Relaxed structures from a DFT study of CH3CCHC(CH3)O adsorbed on Al-terminated Ni2Al3(10-11)

They can include metastable forms and reference structures, such as a clean host or a free molecule. Learned potentials proposed many of the starting structures, and made any amorphous part.

A slab (Al60C5H7Ni30O), relaxed in rev-vdW-DF2 with the first 50 atoms held:
103
Lattice="11.7163 0 0 -5.5533 10.3166 0 0 0 27.5" pbc="T T F"
Al 5.361 1.13 6
Al 1.908 3.193 6
Al -1.546 5.256 6
Al 6.716 7.32 6
Al 3.262 9.383 6
Al 2.685 0.572 6.108
Al 8.154 1.882 6.054
Al -0.769 2.635 6.108
Al 4.7 3.946 6.054
Al 7.493 4.698 6.108
Al 1.246 6.009 6.054
Al 4.039 6.762 6.108
Al -2.208 8.072 6.054
Al 0.585 8.825 6.108
Al 6.055 10.136 6.054
Ni 9.837 0.777 7.418
Ni 6.383 2.841 7.418
Ni 2.929 4.904 7.418
Ni -0.524 6.967 7.418
Ni -3.978 9.031 7.418
Ni 7.162 0.221 7.528
Ni 3.708 2.284 7.528
Ni 0.254 4.348 7.528
Ni -3.2 6.411 7.528
Ni 5.063 8.474 7.528
Al 2.598 0.427 8.839
Al -0.856 2.49 8.839
Al 7.407 4.553 8.839
Al 3.953 6.617 8.839
Al 0.499 8.68 8.839
Al 5.391 1.179 8.892
Al 8.184 1.932 8.946
Al 1.937 3.243 8.892
Al 4.73 3.995 8.946
Al -1.517 5.306 8.892
Al 1.276 6.059 8.946
Al 6.746 7.369 8.892
Al -2.178 8.122 8.946
Al 3.292 9.433 8.892
Al 6.085 10.185 8.946
Ni 7.074 0.074 10.257
Ni 3.62 2.138 10.257
Ni 0.166 4.201 10.257
Ni -3.287 6.264 10.257
Ni 4.975 8.328 10.257
Ni 0.945 1.582 10.366
Ni 9.207 3.645 10.366
Ni 5.753 5.708 10.366
Ni 2.299 7.771 10.366
Ni -1.155 9.835 10.366
Al 8.091 1.801 11.646
Al 1.207 5.919 11.642
Al -2.251 7.99 11.641
Al 6.006 10.042 11.619
Al -0.854 2.495 11.678
Al 4.635 3.848 11.683
Al 7.415 4.549 11.694
Al 3.95 6.627 11.701
Al 0.511 8.704 11.721
Al 2.632 0.478 11.751
Al 5.419 1.224 11.778
Al 1.95 3.283 11.799
Al -1.49 5.346 11.766
Al 6.772 7.404 11.753
Al 3.315 9.473 11.763
Ni 0.833 1.379 13.141
Ni 5.676 5.569 13.139
Ni 9.14 3.466 13.177
Ni 2.174 7.591 13.199
Ni -3.952 9.064 13.225
Ni -1.276 9.676 13.236
Ni 9.87 0.877 13.251
Ni 6.388 2.939 13.295
Ni 3.019 4.965 13.302
Ni -0.452 7.023 13.267
Al 8.006 1.686 14.419
Al -0.63 2.722 14.408
Al 7.571 4.769 14.425
Al 1.111 5.656 14.416
Al 4.082 6.883 14.433
Al -2.357 7.779 14.411
Al 5.853 9.845 14.372
Al 5.377 1.118 14.526
Al 2.093 3.056 14.524
Al -1.53 5.225 14.476
Al 6.71 7.293 14.47
Al 0.582 8.854 14.493
Al 3.184 9.415 14.459
Al 2.559 0.406 14.564
Al 4.706 3.994 14.635
C 2.897 1.766 15.972
O 5.027 3.865 16.424
C 4.315 1.602 16.484
H 0.883 1.778 16.885
C 5.141 2.653 16.91
H 4.48 0.675 17.058
C 1.945 1.838 17.184
H 7.228 2.746 17.349
C 6.286 2.449 17.847
H 2.071 2.777 17.753
H 2.139 1.004 17.886
H 6.364 1.412 18.196
H 6.166 3.121 18.712

A slab (Al60C5H7Ni30O), relaxed in rev-vdW-DF2 with the first 50 atoms held:
103
Lattice="11.7163 0 0 -5.5533 10.3166 0 0 0 27.5" pbc="T T F"
Al 5.361 1.13 6
Al 1.908 3.193 6
Al -1.546 5.256 6
Al 6.716 7.32 6
Al 3.262 9.383 6
Al 2.685 0.572 6.108
Al 8.154 1.882 6.054
Al -0.769 2.635 6.108
Al 4.7 3.946 6.054
Al 7.493 4.698 6.108
Al 1.246 6.009 6.054
Al 4.039 6.762 6.108
Al -2.208 8.072 6.054
Al 0.585 8.825 6.108
Al 6.055 10.136 6.054
Ni 9.837 0.777 7.418
Ni 6.383 2.841 7.418
Ni 2.929 4.904 7.418
Ni -0.524 6.967 7.418
Ni -3.978 9.031 7.418
Ni 7.162 0.221 7.528
Ni 3.708 2.284 7.528
Ni 0.254 4.348 7.528
Ni -3.2 6.411 7.528
Ni 5.063 8.474 7.528
Al 2.598 0.427 8.839
Al -0.856 2.49 8.839
Al 7.407 4.553 8.839
Al 3.953 6.617 8.839
Al 0.499 8.68 8.839
Al 5.391 1.179 8.892
Al 8.184 1.932 8.946
Al 1.937 3.243 8.892
Al 4.73 3.995 8.946
Al -1.517 5.306 8.892
Al 1.276 6.059 8.946
Al 6.746 7.369 8.892
Al -2.178 8.122 8.946
Al 3.292 9.433 8.892
Al 6.085 10.185 8.946
Ni 7.074 0.074 10.257
Ni 3.62 2.138 10.257
Ni 0.166 4.201 10.257
Ni -3.287 6.264 10.257
Ni 4.975 8.328 10.257
Ni 0.945 1.582 10.366
Ni 9.207 3.645 10.366
Ni 5.753 5.708 10.366
Ni 2.299 7.771 10.366
Ni -1.155 9.835 10.366
Al 1.212 5.908 11.648
Al -2.258 7.973 11.622
Al 6 10.056 11.636
Al 2.614 0.452 11.7
Al 8.084 1.801 11.651
Al -0.848 2.506 11.706
Al 4.628 3.842 11.705
Al 7.41 4.544 11.688
Al 3.945 6.626 11.694
Al 0.513 8.69 11.689
Al 5.412 1.217 11.79
Al 1.956 3.272 11.83
Al -1.488 5.343 11.761
Al 6.766 7.406 11.751
Al 3.316 9.477 11.761
Ni 5.676 5.583 13.118
Ni -1.266 9.639 13.14
Ni 0.866 1.402 13.221
Ni 9.115 3.455 13.19
Ni 2.174 7.627 13.178
Ni -3.96 9.062 13.224
Ni 9.854 0.876 13.27
Ni 6.371 2.946 13.313
Ni 3.016 4.963 13.298
Ni -0.45 7.037 13.257
Al 2.63 0.414 14.432
Al 7.94 1.653 14.438
Al 7.589 4.808 14.403
Al 1.155 5.781 14.435
Al 4.062 6.874 14.429
Al -2.371 7.753 14.379
Al 5.859 9.857 14.391
Al 5.233 1.186 14.534
Al -0.714 2.67 14.464
Al -1.481 5.209 14.461
Al 6.688 7.301 14.471
Al 0.579 8.934 14.452
Al 3.199 9.403 14.466
Al 1.936 3.208 14.639
Al 4.763 4.08 14.708
O 3.68 1.25 15.659
C 2.826 2.36 16.358
H 1.2 0.913 16.676
C 4.69 4.005 16.683
C 1.858 1.595 17.244
C 3.719 3.214 17.183
H 5.667 5.807 17.392
H 6.675 4.365 17.462
C 5.638 4.724 17.601
H 1.201 2.308 17.766
H 2.401 0.999 18
H 3.575 3.137 18.276
H 5.376 4.579 18.663

A slab (Al60C5H7Ni30O), relaxed in rev-vdW-DF2 with the first 50 atoms held:
103
Lattice="11.7163 0 0 -5.5533 10.3166 0 0 0 27.5" pbc="T T F"
Al 5.361 1.13 6
Al 1.908 3.193 6
Al -1.546 5.256 6
Al 6.716 7.32 6
Al 3.262 9.383 6
Al 2.685 0.572 6.108
Al 8.154 1.882 6.054
Al -0.769 2.635 6.108
Al 4.7 3.946 6.054
Al 7.493 4.698 6.108
Al 1.246 6.009 6.054
Al 4.039 6.762 6.108
Al -2.208 8.072 6.054
Al 0.585 8.825 6.108
Al 6.055 10.136 6.054
Ni 9.837 0.777 7.418
Ni 6.383 2.841 7.418
Ni 2.929 4.904 7.418
Ni -0.524 6.967 7.418
Ni -3.978 9.031 7.418
Ni 7.162 0.221 7.528
Ni 3.708 2.284 7.528
Ni 0.254 4.348 7.528
Ni -3.2 6.411 7.528
Ni 5.063 8.474 7.528
Al 2.598 0.427 8.839
Al -0.856 2.49 8.839
Al 7.407 4.553 8.839
Al 3.953 6.617 8.839
Al 0.499 8.68 8.839
Al 5.391 1.179 8.892
Al 8.184 1.932 8.946
Al 1.937 3.243 8.892
Al 4.73 3.995 8.946
Al -1.517 5.306 8.892
Al 1.276 6.059 8.946
Al 6.746 7.369 8.892
Al -2.178 8.122 8.946
Al 3.292 9.433 8.892
Al 6.085 10.185 8.946
Ni 7.074 0.074 10.257
Ni 3.62 2.138 10.257
Ni 0.166 4.201 10.257
Ni -3.287 6.264 10.257
Ni 4.975 8.328 10.257
Ni 0.945 1.582 10.366
Ni 9.207 3.645 10.366
Ni 5.753 5.708 10.366
Ni 2.299 7.771 10.366
Ni -1.155 9.835 10.366
Al 4.659 3.84 11.639
Al 1.183 5.924 11.625
Al 5.983 10.05 11.64
Al 2.615 0.449 11.714
Al 8.097 1.788 11.681
Al -0.856 2.503 11.701
Al 7.414 4.556 11.706
Al 3.966 6.634 11.687
Al 6.772 7.413 11.747
Al -2.25 7.996 11.651
Al 0.511 8.71 11.724
Al 5.422 1.21 11.802
Al 1.959 3.28 11.751
Al -1.496 5.356 11.775
Al 3.299 9.467 11.809
Ni 0.831 1.409 13.133
Ni 5.653 5.551 13.131
Ni 2.188 7.568 13.136
Ni 9.122 3.5 13.179
Ni 2.971 4.969 13.214
Ni -3.954 9.099 13.24
Ni 9.865 0.864 13.289
Ni 6.434 2.891 13.317
Ni -0.467 7.068 13.297
Ni -1.251 9.673 13.258
Al 1.99 3.114 14.444
Al 4.594 3.809 14.423
Al 1.102 5.716 14.395
Al 4.036 6.749 14.445
Al 6.638 7.335 14.446
Al -2.394 7.805 14.427
Al 5.935 9.959 14.448
Al 2.617 0.556 14.485
Al -0.696 2.702 14.46
Al 7.517 4.786 14.454
Al -1.553 5.248 14.486
Al 0.665 8.924 14.475
Al 3.355 9.282 14.534
Al 5.175 1.21 14.591
Al 8.102 1.782 14.557
C 1.925 9.663 15.911
C 7.662 0.757 16.444
O 5.393 1.415 16.431
H 1.82 7.635 16.791
C 6.588 1.539 16.921
H 8.586 0.892 17.034
C 1.829 8.694 17.11
H 6.447 3.592 17.49
H 0.918 8.867 17.712
H 2.697 8.816 17.786
C 6.77 2.631 17.927
H 7.808 2.713 18.274
H 6.111 2.438 18.788

A slab (Al60C5H7Ni30O), relaxed in rev-vdW-DF2 with the first 50 atoms held:
103
Lattice="11.7163 0 0 -5.5533 10.3166 0 0 0 27.5" pbc="T T F"
Al 5.361 1.13 6
Al 1.908 3.193 6
Al -1.546 5.256 6
Al 6.716 7.32 6
Al 3.262 9.383 6
Al 2.685 0.572 6.108
Al 8.154 1.882 6.054
Al -0.769 2.635 6.108
Al 4.7 3.946 6.054
Al 7.493 4.698 6.108
Al 1.246 6.009 6.054
Al 4.039 6.762 6.108
Al -2.208 8.072 6.054
Al 0.585 8.825 6.108
Al 6.055 10.136 6.054
Ni 9.837 0.777 7.418
Ni 6.383 2.841 7.418
Ni 2.929 4.904 7.418
Ni -0.524 6.967 7.418
Ni -3.978 9.031 7.418
Ni 7.162 0.221 7.528
Ni 3.708 2.284 7.528
Ni 0.254 4.348 7.528
Ni -3.2 6.411 7.528
Ni 5.063 8.474 7.528
Al 2.598 0.427 8.839
Al -0.856 2.49 8.839
Al 7.407 4.553 8.839
Al 3.953 6.617 8.839
Al 0.499 8.68 8.839
Al 5.391 1.179 8.892
Al 8.184 1.932 8.946
Al 1.937 3.243 8.892
Al 4.73 3.995 8.946
Al -1.517 5.306 8.892
Al 1.276 6.059 8.946
Al 6.746 7.369 8.892
Al -2.178 8.122 8.946
Al 3.292 9.433 8.892
Al 6.085 10.185 8.946
Ni 7.074 0.074 10.257
Ni 3.62 2.138 10.257
Ni 0.166 4.201 10.257
Ni -3.287 6.264 10.257
Ni 4.975 8.328 10.257
Ni 0.945 1.582 10.366
Ni 9.207 3.645 10.366
Ni 5.753 5.708 10.366
Ni 2.299 7.771 10.366
Ni -1.155 9.835 10.366
Al 8.104 1.796 11.646
Al -2.233 7.985 11.635
Al 6.008 10.051 11.636
Al 2.629 0.445 11.696
Al -0.841 2.523 11.72
Al 4.643 3.889 11.656
Al 7.395 4.578 11.715
Al -1.502 5.351 11.746
Al 1.191 5.9 11.666
Al 6.797 7.409 11.749
Al 0.504 8.707 11.716
Al 5.406 1.236 11.769
Al 1.977 3.28 11.755
Al 3.998 6.68 11.792
Al 3.315 9.468 11.786
Ni 2.17 7.588 13.094
Ni 0.858 1.407 13.152
Ni 9.075 3.46 13.186
Ni -3.881 9.123 13.217
Ni -1.244 9.63 13.24
Ni 9.907 0.862 13.269
Ni 6.431 2.933 13.273
Ni 2.953 4.992 13.287
Ni 5.586 5.541 13.311
Ni -0.464 7.02 13.258
Al 2.754 0.675 14.435
Al 8.01 1.6 14.427
Al 1.838 3.198 14.432
Al 4.496 3.619 14.419
Al -1.524 5.2 14.416
Al 6.612 7.38 14.425
Al -2.398 7.733 14.383
Al 5.978 9.93 14.408
Al 5.415 1.064 14.464
Al -0.748 2.668 14.487
Al 7.541 4.819 14.45
Al 0.66 8.792 14.53
Al 3.316 9.344 14.5
Al 1.137 5.822 14.588
Al 3.874 6.749 14.728
C 3.379 8.123 16.155
O 1.12 6.093 16.37
C 1.975 8.293 16.653
C 1 7.325 16.848
H 5.391 8.483 16.945
H -1.137 7.272 17.149
H 1.794 9.225 17.212
C 4.344 8.45 17.296
C -0.221 7.572 17.688
H 4.121 9.433 17.755
H -0.306 8.62 18.001
H 4.293 7.699 18.104
H -0.164 6.932 18.584

A slab (Al60C5H7Ni30O), relaxed in rev-vdW-DF2 with the first 50 atoms held:
103
Lattice="11.7163 0 0 -5.5533 10.3166 0 0 0 27.5" pbc="T T F"
Al 5.361 1.13 6
Al 1.908 3.193 6
Al -1.546 5.256 6
Al 6.716 7.32 6
Al 3.262 9.383 6
Al 2.685 0.572 6.108
Al 8.154 1.882 6.054
Al -0.769 2.635 6.108
Al 4.7 3.946 6.054
Al 7.493 4.698 6.108
Al 1.246 6.009 6.054
Al 4.039 6.762 6.108
Al -2.208 8.072 6.054
Al 0.585 8.825 6.108
Al 6.055 10.136 6.054
Ni 9.837 0.777 7.418
Ni 6.383 2.841 7.418
Ni 2.929 4.904 7.418
Ni -0.524 6.967 7.418
Ni -3.978 9.031 7.418
Ni 7.162 0.221 7.528
Ni 3.708 2.284 7.528
Ni 0.254 4.348 7.528
Ni -3.2 6.411 7.528
Ni 5.063 8.474 7.528
Al 2.598 0.427 8.839
Al -0.856 2.49 8.839
Al 7.407 4.553 8.839
Al 3.953 6.617 8.839
Al 0.499 8.68 8.839
Al 5.391 1.179 8.892
Al 8.184 1.932 8.946
Al 1.937 3.243 8.892
Al 4.73 3.995 8.946
Al -1.517 5.306 8.892
Al 1.276 6.059 8.946
Al 6.746 7.369 8.892
Al -2.178 8.122 8.946
Al 3.292 9.433 8.892
Al 6.085 10.185 8.946
Ni 7.074 0.074 10.257
Ni 3.62 2.138 10.257
Ni 0.166 4.201 10.257
Ni -3.287 6.264 10.257
Ni 4.975 8.328 10.257
Ni 0.945 1.582 10.366
Ni 9.207 3.645 10.366
Ni 5.753 5.708 10.366
Ni 2.299 7.771 10.366
Ni -1.155 9.835 10.366
Al 8.112 1.783 11.604
Al 4.648 3.848 11.623
Al 7.403 4.547 11.65
Al 2.61 0.467 11.746
Al 1.181 5.92 11.656
Al 3.968 6.649 11.68
Al 6.782 7.423 11.748
Al -2.242 7.974 11.654
Al 0.495 8.684 11.731
Al 6.007 10.07 11.658
Al 5.413 1.21 11.757
Al -0.815 2.545 11.773
Al 1.959 3.295 11.763
Al 3.317 9.466 11.768
Al -1.509 5.32 11.859
Ni 9.072 3.433 13.112
Ni 5.669 5.556 13.112
Ni 6.408 2.92 13.222
Ni 3.017 4.995 13.157
Ni 2.207 7.608 13.181
Ni -1.282 9.644 13.216
Ni 9.868 0.832 13.256
Ni 0.812 1.453 13.309
Ni -3.927 9.105 13.264
Ni -0.462 6.979 13.378
Al 7.921 1.549 14.334
Al 7.537 4.771 14.342
Al 4.608 3.804 14.422
Al 4.094 6.787 14.445
Al 6.7 7.301 14.448
Al -2.372 7.773 14.442
Al 5.9 9.866 14.44
Al 5.253 1.17 14.452
Al 2.044 3.159 14.485
Al 1.239 5.845 14.475
Al 0.623 8.918 14.479
Al 3.268 9.336 14.485
Al 2.663 0.556 14.553
Al -0.909 2.538 14.646
Al -1.602 5.163 14.688
O 1.433 4.479 15.726
C -1.284 3.768 16.239
H 8.293 3.132 16.274
C 9.128 3.37 16.96
C 1.009 4.377 17.061
C -0.273 4.036 17.267
H 9.276 2.477 17.596
H 8.76 4.182 17.613
H 2.933 3.98 17.93
H 2.476 5.693 17.922
C 2.079 4.67 18.051
H -0.583 3.964 18.317
H 1.694 4.573 19.075
